interface between ScNiGa2 and silicon(111) by DFT (r2SCAN) → interface energy E_int 0.67 J/m2
interface between ZrNi2Ga and cadmium sulfide (0001) by DFT (r2SCAN) → interface energy E_int -1.27 J/m2
interface between platinum silicide and silicon(110), with W segregated at the interface by DFT (r2SCAN) → interface energy E_int 0.97 J/m2
WIr3 on GaN(0001) by DFT (r2SCAN) → interface energy E_int 1.80 J/m2
interface between hafnium nitride and silicon(111) by DFT (r2SCAN) → interface energy E_int 1.30 J/m2
interface between ZrRuSi and silicon(111) by DFT (r2SCAN) → interface energy E_int 0.81 J/m2
interface between BeCu and zinc oxide (10-10) by DFT (r2SCAN) → interface energy E_int -1.81 J/m2
interface between trimolybdenum silicide and H-terminated diamond(100) by DFT (r2SCAN) → interface energy E_int 2.51 J/m2
interface between ZrRh3 and AlGaN2(000-1) by DFT (r2SCAN) → interface energy E_int 1.65 J/m2
interface between Rh3Te2 and AlGaN2(0001) by DFT (r2SCAN) → interface energy E_int 1.64 J/m2
NiSi2 on Si(001), with segregated B by DFT (r2SCAN) → interface energy E_int 0.62 J/m2
AuIn2 on AlN(0001) by DFT (r2SCAN) → interface energy E_int 2.10 J/m2
MoSi2 on Ga2AsSb(001) by DFT (r2SCAN) → interface energy E_int 1.79 J/m2
Pt3In on ZnO(10-10) by DFT (r2SCAN) → interface energy E_int 1.05 J/m2
interface between ScRh3 and AlGaN2(10-10) by DFT (r2SCAN) → interface energy E_int 0.68 J/m2
interface between platinum silicide and O-terminated diamond(100) by DFT (r2SCAN) → interface energy E_int -1.65 J/m2
TaIr3 on ZnSe(001) by DFT (r2SCAN) → interface energy E_int 1.71 J/m2
MoB on Ge(001) by DFT (r2SCAN) → interface energy E_int 1.88 J/m2
interface between RuZn3 and gallium antimonide (100) by DFT (r2SCAN) → interface energy E_int 0.83 J/m2
interface between TaRh3 and indium phosphide (110) by DFT (r2SCAN) → interface energy E_int 0.53 J/m2
interface between Pd3Pb and AlGaN2(0001) by DFT (r2SCAN) → interface energy E_int 1.34 J/m2
interface between Y3Si5 and silicon(110) by DFT (r2SCAN) → interface energy E_int 0.94 J/m2
interface between VIr3 and silicon(111) by DFT (r2SCAN) → interface energy E_int -0.82 J/m2
interface between LaPt5 and AlGaAs2(110) by DFT (r2SCAN) → interface energy E_int 0.41 J/m2
interface between cobalt distannide and c-BN(001) by DFT (r2SCAN) → interface energy E_int 4.50 J/m2
interface between TiCr2 and gallium nitride (0001) by DFT (r2SCAN) → interface energy E_int 0.16 J/m2
interface between tantalum disilicide and silicon(100), with Ga segregated at the interface by DFT (r2SCAN) → interface energy E_int 1.56 J/m2
Ta on Si(001) by DFT (r2SCAN) → interface energy E_int -0.20 J/m2
interface between zinc and α-Ga2O3(0001) by DFT (r2SCAN) → interface energy E_int 0.77 J/m2
interface between molybdenum and gallium antimonide (100) by DFT (r2SCAN) → interface energy E_int 1.24 J/m2
Rh3Se8 on β-Ga2O3(100) by DFT (r2SCAN) → interface energy E_int 1.26 J/m2
interface between scandium monoselenide and 3C-SiC(110) by DFT (r2SCAN) → interface energy E_int 2.13 J/m2